DFT results

When the (10-10) surface of Y3RhGa3Sn2 (P-62m) (18.6 Å film) is calculated with DFT (r2SCAN), the DOS within ~0.2 eV of E_F is 0.349 states/eV per atom.

We ran DFT-PBEsol on the (111) surface of Fe (Fm-3m) (9.8 Å film) (remark: doubtful) and found that its magnetic moment per atom is 0.3 μB/atom.